Compound  Space group  Functional  Elastic constant (C44) [GPa]  Elastic constant (C55) [GPa]  Elastic constant (C66) [GPa]
AgPtAuO4  Imma, no. 74  r²SCAN  35.0  4.7  8.0